Computed values

CoNi3Cu8 (P-3m1) by PET-OMat-S (machine-learned potential) -> elastic stiffness constant C44 53.51 GPa, ω_max(Γ) of the simulation cell 268.5 cm⁻¹, ΔE_mix vs. P-3m1 NiCu₂ and P-3m1 CoCu₂ 11.59 meV atom⁻¹, ν_VRH 0.321, vL (polycrystal) 5.242 km s⁻¹, transverse sound velocity vt of the polycrystalline aggregate 2.694 km s⁻¹